DFT results

1. isolated neutral N–Pd atom pair, head-on approach along the lowest potential curve found, at the stated c.m. energy: scalar-relativistic CCSD(T) (remark: not checked against measurements) distance of closest approach (at 1 eV) 1.426 Å, distance of closest approach (at 3 eV) 1.354 Å, distance of closest approach (at 10 eV) 1.214 Å, distance of closest approach (at 30 eV) 1.034 Å, distance of closest approach (at 100 eV) 0.818 Å, distance of closest approach (at 300 eV) 0.632 Å